Computed values

compound & space group & case & functional & remark & result \\
\hline
amorphous In-Zn-O with In:Zn = 1:3 & - & O atom (bonded to 2 In and 2 Zn at 1.94 to 2.40 Å), defect-free, quenched sample 2 & r²SCAN & such values missed their lab check; a learned potential made the glass; the sign means little, as η is near 1 & C_Q(¹⁷O) -1.41 MHz; quadrupole asymmetry parameter η 0.94 \\
ligand-exchange reaction SiH₃N(CH₃)₂(g) + Al(CH₃)₃(g) → SiH₂(CH₃)(N(CH₃)₂)(g) + AlH(CH₃)₂(g) & - & - & ωB97M-V//ωB97X-D3(BJ) & - & ratio of the Eckart tunneling-corrected to the uncorrected rate constant for the highest TS at 100 °C 1; ratio of the Eckart tunneling-corrected to the uncorrected rate constant for the highest TS at 200 °C 1; ratio of the Eckart tunneling-corrected to the uncorrected rate constant for the highest TS at 300 °C 1; ratio of the Eckart tunneling-corrected to the uncorrected rate constant for the highest TS at 400 °C 1 \\
NH₂/NH-terminated amorphous Si₃N₄ (4.3 NH₂/nm², 4.3 NH/nm²) & - & reaction N-H* + MoO2Cl2 → N-MoO2Cl* + HCl at a full inhibitor layer of CF3COOH (bound by CF3COOH + NH2* → C2O2F3* + NH3; 3.4 per nm²), 1.16 nm² cell, gas at 10 Pa & transition-state theory on HSE06-D3(BJ)//r2SCAN+rVV10 & not checked against measurements; its edge-sharing tetrahedra may be unusually reactive; one patch of a glass that a learned potential made; the slab has a lower form; with estimated vibrations & log₁₀ of the net reaction rate per surface site (s⁻¹) at 250 °C, side reactions ignored -6.1; log₁₀ of the net reaction rate per surface site (s⁻¹) at 400 °C, side reactions ignored -4.9; log₁₀ of the net reaction rate per surface site (s⁻¹) at 550 °C, side reactions ignored -4.1 \\
amorphous HfO₂ with 6.7×10¹⁴ OH/cm² & - & thiophene adsorbed, 1.19 nm² cell, gas at 10 Pa & transition-state theory on ωB97M-V//r2SCAN+rVV10 & not checked against measurements; one patch of a glass that a learned potential made & log10(equilibrium coverage) of the molecularly adsorbed species at 250 °C, as a fraction of sites and with reactions neglected -4.2 \\
loss of one Cl atom from adsorbed AlHCl₂ to the Al/Ni-terminated NiAl(110) surface, leaving AlHCl* and Cl* & - & - & harmonic transition-state theory on optB88-vdW//rev-vdW-DF2 & the same calculation in rev-vdW-DF2 missed its lab check on barriers; no saddle was found on the path & 200 °C forward rate constant, log10(k/s⁻¹) 8.0; 300 °C forward rate constant, log10(k/s⁻¹) 9.0; 400 °C forward rate constant, log10(k/s⁻¹) 9.7; log10 kb (s⁻¹ per site, unit coverages) at 300 °C 13.1; log₁₀ of the surface reaction probability per collision from the gas phase at 300 °C 0.0 \\
a shorted capacitor of wurtzite Al0.67Sc0.33N (0001) between N-ended TaN(111) electrodes & - & 8 cation planes thick, ordered alloy with zigzag chains of the rarer cation, rock-salt TaN strained to fit the film, abrupt single-domain model, planes counted from the interface that the polarization points away from & r2SCAN+rVV10 & not checked against measurements; the electrode is strained by up to 5.4%; an electrode reconstructed & average Bader charge of the cations in cation plane 1 2.23 e; average Bader charge of the cations in cation plane 2 2.23 e; average Bader charge of the cations in cation plane 3 2.23 e; average Bader charge of the cations in cation plane 4 2.23 e; average Bader charge of the cations in cation plane 5 2.23 e; average Bader charge of the cations in cation plane 6 2.23 e \\
diffusion of the Si self-interstitial along the (101) twin boundary in MnP-type NiSi & - & - & RPBE & not checked against measurements; a path might leave an antisite behind; the defect's lowest form includes an antisite, and might come apart & minimum migration barrier over directions, relative to the bulk value -0.86 eV; migration barrier in the easiest direction minus the bulk's, plus the segregation energy -3.50 eV \\
gallium aluminum nitride GaAl₇N₈ & Cm & C on the Ga site (C_Ga), an ordered alloy, in the growth that favours it most, with chemical potentials relative to the elements of 0 eV for C and -0.27 eV for Ga & r2SCAN with HSE06 band edges & not checked against measurements & charge-state +1 formation energy (EF at the VB maximum) 2.13 eV; charge-state 0 formation energy (EF at the VB maximum) 5.92 eV; charge-state -1 formation energy (EF at the VB maximum) 9.92 eV; defect formation energy with EF halfway between the VBM and CBM 4.75 eV \\
gas-phase reaction GeH3I → GeH2 + HI & - & - & PBE0-D3(BJ) & not checked against measurements & heat of reaction at 298 K (ΔH, negative if exothermic) 234.3 kJ mol⁻¹; ΔS(298 K, 1 bar) for the reaction 143 J/(mol K) \\
amorphous Ga-Zn-O with Ga:Zn = 2:1 & - & Ga atom (neighbours O at 1.85, 1.90, 1.94, 1.97 and 2.08 Å; nearest metal Ga at 2.91 Å; 5.39 Å from the defect) at an O vacancy (charge +1; the missing O was bonded to 2 Ga and 2 Zn; nearest metals Ga at 2.2 Å, Ga at 2.3 Å, Zn at 2.4 Å, Zn at 2.6 Å and Ga at 3.5 Å) & HSE06 on r2SCAN geometries & a learned potential made the glass; this form is never the stable one in HSE06 & integrated s spin density within the atom's PAW sphere 0.002 electrons; p-electron spin moment of the atom within its PAW sphere 0.002 electrons; d contribution to the atomic spin moment inside the PAW sphere 0.000 electrons \\
α-quartz SiO2 & P3221 & Ge on Si's site next to interstitial Na, charge +1, atom: Na with 6 O at 2.18 to 2.50 Å and 2 Si at 2.79 to 2.82 Å, part of the defect & HSE06 ΔSCF on r2SCAN geometries & such values missed their lab check, which had only other elements & ΔEB(Na 1s) relative to Na_i (q = +1) -0.09 eV \\
gas-phase dissociative ionization e⁻ + AuCl(PMe3) → Au(PMe3)⁺ + Cl + 2 e⁻ & - & - & ωB97M-V//ωB97X-D3(BJ) & not checked against measurements & thermodynamic energy threshold E_thr at 0 K 10.24 eV \\